First-principles data

a TiNbMo4Ru2(10-10) slab (R-3m, No. 166) (6.4 Å film) was studied in HSE12s (remark: doubtful: it includes the strain energy of another functional's geometry), where its γ_surf equals 2.8 J/m2.
Within r2SCAN, the (010) surface of CaZrO3 (Cmcm) (5.2 Å film) is found to have a γ_surf of 1.8 J/m2.
a BaHgAsF(100) slab (P4/nmm, No. 129) (4.4 Å film) was studied in PBEsol+D3(BJ), where its γ_surf equals 1.1 J/m2.
a Rh4Ni3Ge(100) slab (I4/mmm, No. 139) (9.5 Å film) was studied in vdW-DF-C09 (remark: doubtful: it includes the strain energy of another functional's geometry), where its γ_surf equals 2.6 J/m2.
a V4AgTe8(001) slab (F-43m, No. 216) (16.3 Å film) was studied in MACE-MPA-0 (machine-learned potential), where its γ_surf equals 0.2 J/m2.
Within EAM (force field), an Au5Ag(10-10) slab (P-62m, No. 189) (12.9 Å film) is found to have a γ_surf of 1.2 J/m2.
Within r2SCAN, a HfTi2C2N(11-20) slab (P3m1, No. 156) (6.2 Å film) is found to have a γ_surf of 3.5 J/m2.
Within TM, a RuRh2Pt(100) slab (I-4m2, No. 119) (7.6 Å film) (remark: doubtful: it includes the strain energy of another functional's geometry) is found to have a γ_surf of 3.1 J/m2.
a La2ScTiO6(010) slab (P21/c, No. 14) (11.3 Å film) was studied in WC (remark: doubtful: it includes the strain energy of another functional's geometry), where its γ_surf equals 1.2 J/m2.
Within r2SCAN, a ZnPbF6(10-10) slab (R-3, No. 148) (7.6 Å film) (remark: doubtful: it includes the strain energy of another functional's geometry) is found to have a γ_surf of 0.7 J/m2.
Within r2SCAN, a LiMoOsAl(110) slab (F-43m, No. 216) (4.3 Å film) is found to have a γ_surf of 2.3 J/m2.
Within MACE-MPA-0 (machine-learned potential), a La4InTe3(100) slab (I4/mmm, No. 139) (12.8 Å film) is found to have a γ_surf of 0.5 J/m2.
Within rev-vdW-DF2, a BaSr4Ca(110) slab (P4/mmm, No. 123) (13.3 Å film) (remark: doubtful: it includes the strain energy of another functional's geometry) is found to have a γ_surf of 0.4 J/m2.
Within SOGGA, a SrCuSeF(100) slab (P4/nmm, No. 129) (8.0 Å film) (remark: doubtful: it includes the strain energy of another functional's geometry) is found to have a γ_surf of 0.6 J/m2.
a MgZnGa(11-20) slab (P-6m2, No. 187) (6.5 Å film) was studied in PBEsol+D3(BJ) (remark: doubtful: it includes the strain energy of another functional's geometry), where its γ_surf equals 1.3 J/m2.
The (010) surface of Pd3Sb2 (Ibam) (16.3 Å film) was studied in HSEsol (remark: doubtful: it includes the strain energy of another functional's geometry), where its γ_surf equals 0.7 J/m2.